Computed values

MACE-MPA-0 (machine-learned potential) gives a neutral Na vacancy in NaAgF4 (I4/mcm) (24-atom cell, from the pure elements) an energy of formation of 5.88 eV.

HSE06 hybrid DFT gives the point defect Hᵢ⁰ in InGa₂P₃ (P3m1, #156) (supercell of 36 atoms) (remark: doubtful: differences from other cells or methods may come from unequal k-meshes, smearings or other settings) a theoretical largest spacing between adjacent energy levels near the Fermi level of 0.817 eV, a total spin moment per cell of 1 μ_B and a maximum local spin moment of 0.170 μ_B.

MVS gives the (001) GaP surface (P4₂/mnm, #136) (thickness t = 7.7 Å) an ionization potential of 6.03 eV. When GaP (F-43m) is measured, the ionisation energy is 5.86 eV.

BEEF-vdW gives NbCr₂Mn₃Ru₆ (C2/m, #12) a net spin moment of 1.16 μB/atom.